DFT results

At the PBEsol+DMFT level, Nb2MoW3Cr2N4 (space group I4mm) shows a largest local d moment surviving at long times in the paramagnet of 1.771 Bohr magnetons and a largest instantaneous d-electron local moment of 2.463 Bohr magnetons.